Simulation summary

a-InGaZnO4, O atom (bonded to 1 In, 1 Ga and 1 Zn; 3.17 Å from the defect) at an O vacancy (charge 0; the missing O was bonded to 1 In, 1 Ga and 1 Zn; nearest metals Zn at 1.6 Å, Ga at 1.9 Å, In at 1.9 Å, Ga at 2.6 Å and Ga at 3.0 Å)
functional: DFT (r2SCAN)
remark: not checked against measurements; a learned potential made the glass; with the core hole its sign may differ
O 1s binding energy shift without final-state effects, relative to the O average in the defect-free film: -0.36 eV
O 1s binding energy shift in the initial-state approximation, relative to the same atom without the defect: -0.03 eV